Computed values

an isolated pair of neutral Mn and Se atoms (lowest electronic state found, classical scattering by the repulsive part of the potential, by centre-of-mass energy) was studied in scalar-relativistic MP2 (remark: not checked against measurements; less sure, as one determinant describes the pair poorly), where its transport cross-section σtr at E = 100 eV equals 3.73 Å², its transport cross-section σtr at E = 300 eV equals 2.33 Å² and its transport cross-section σtr at E = 1000 eV equals 1.22 Å².
Within r2SCAN+rVV10, polar o-ZrO2 with 3.12% of the cations replaced by Mg and 1.56% of the O sites left vacant as compensation ((111) film, 0% biaxial strain, one Zr31MgO63 SQS) is found to have a unit-cell volume per cation site of 33.93 Å^3, a mean polar displacement of the anions from their fluorite sites of 0.272 Å and a mean in-plane stress (tensile positive) of 0.3 GPa.
GaN (#186) (wurtzite, [2-1-10] tension at a fixed hydrostatic pressure of 8 GPa, other stress components relaxed, stress and strain relative to the hydrostatic state) was studied in r²SCAN, where its lateral strain ε_lat normal to the plane containing the load axis and [0001] at 15% longitudinal tensile strain equals -6.2 %, its lateral strain ε_lat normal to the plane containing the load axis and [0001] at 17.5% longitudinal tensile strain equals -7.4 %, its lateral strain ε_lat normal to the plane containing the load axis and [0001] at 20% longitudinal tensile strain equals -8.8 %, its lateral strain ε_lat normal to the plane containing the load axis and [0001] at 22.5% longitudinal tensile strain equals -10.7 % and its lateral strain ε_lat normal to the plane containing the load axis and [0001] at 23.8% longitudinal tensile strain equals -12.2 %.
The band of the umbrella of CH3 bonded to N (mixed with the antisymmetric deformation of CH3 bonded to N; 7 modes per cell) at the reacting site after the step Si-H* + Hf(NMe2)4 → Si-Hf(NMe2)3* + HNMe2 on H:Si0.5Ge0.5(100)-2×1 with both atoms of every dimer singly H-terminated (1.2 nm² surface cell) was studied in rev-vdW-DF2 (remark: one random arrangement of the alloy; the product may have lower forms), where its intensity-weighted harmonic frequency ΣI_iω_i/ΣI_i equals 1406 1/cm.
Within r2SCAN+rVV10 on rescaled rev-vdW-DF2 geometries, As in place of one Rh atom 4.0 Å below the Rh(110) surface (remark: the same calculation in rev-vdW-DF2 missed its lab check on pure metals) is found to have a substitutional impurity formation energy (μ_As set by gaseous AsH3 minus 3/2 H2, μ_Rh by bulk solid Rh) of -0.88 eV and a segregation energy relative to the equivalent site 5.2 Å below the surface (negative if this site is favored) of -0.03 eV.
gaseous ZnMe(CH2SiMe3) (name: methyl(trimethylsilylmethyl)zinc) was studied in ωB97M-V//ωB97X-D3(BJ), where its cation energy change on optimisation from the neutral molecule's geometry equals -0.52 eV.
Within transition-state theory on r2SCAN+rVV10 (no better than guessing on published processes), the initial uptake of AsH3 with no inhibitor on bare (100) face of germanium (asymmetric dimers, p(2×2) periodicity) versus noncrystalline SiO2 carrying 4.1 OH groups per square nanometre (p_precursor = 10 Pa) (remark: this method missed its lab check on sticking probabilities; first steps on ideal surfaces, not a film's selectivity; one patch of a glass that a learned potential made; the limits are for a further step that takes 1 s or no time; the slab has a lower form; this approach missed its lab check on selectivity; uptake on bare Ge may be too low) is found to have a lower limit of the log10 uptake rate ratio (bare Ge/SiO2) at 400 °C of 12.2, a lower limit of the log10 uptake rate ratio (bare Ge/SiO2) at 500 °C of 9.0, a lower limit of the log10 uptake rate ratio (bare Ge/SiO2) at 600 °C of 6.5, an upper limit of log10 selectivity (ratio of uptake rates) for bare Ge over SiO2 at 400 °C of 20.2, an upper limit of log10 selectivity (ratio of uptake rates) for bare Ge over SiO2 at 500 °C of 17.7 and an upper limit of log10 selectivity (ratio of uptake rates) for bare Ge over SiO2 at 600 °C of 15.7.
Within rev-vdW-DF2//r2SCAN+rVV10, the reaction RuCp2 → C10H9Ru* + H* (by C-H scission, on the surface's metal atoms; RuCp2 = bis(cyclopentadienyl)ruthenium) at a full inhibitor layer of 3-hexyne (bound by hexyne → C6H9* + ½ H2; 2.8 per nm²) on pristine TiN(100) (surface cell area 1.78 nm²) (remark: not checked against measurements) is found to have a reaction energy to the adsorbed products, relative to the separated reactants of 1.90 eV.